According to HISS, an O vacancy with added N near the interface of monoclinic HfO2(001) on amorphous SiO2 (5.9 Å into the monoclinic HfO2 from interface 1) (remark: one site in one model; a nearby site is lower; a lower state of another sort isn't counted; the same calculation in HSE06 missed its lab check) has a (+5/+4) charge transition level above the VBM of monoclinic HfO₂ of 0.76 eV.